tantalum trialuminide in I4/mmm, D0_22, uniaxial-strain loading perpendicular to (100), no lateral relaxation | DFT-r2SCAN (remark: past the first instability in r2SCAN) | length of the most stretched Al–Al bond at 18% tensile strain: 2.965 Å | length of the most stretched Al–Al bond at 21% tensile strain: 3.009 Å | length of the most stretched Al–Al bond at 24% tensile strain: 3.054 Å | length of the most stretched Al–Al bond at 27% tensile strain: 3.099 Å | length of the most stretched Al–Al bond at 30% tensile strain: 3.144 Å
scandium trialuminide in Pm-3m, L1_2, 8 GPa constant pressure, tensile load along [111], other stress components relaxed, stress and strain referenced to the state under pressure | DFT-r2SCAN | length of the most stretched Al–Al bond at 0% tensile strain: 2.817 Å | length of the most stretched Al–Al bond at 1% tensile strain: 2.835 Å | length of the most stretched Al–Al bond at 2.5% tensile strain: 2.861 Å | length of the most stretched Al–Al bond at 5% tensile strain: 2.906 Å | length of the most stretched Al–Al bond at 7.5% tensile strain: 2.951 Å | length of the most stretched Al–Al bond at 10% tensile strain: 2.997 Å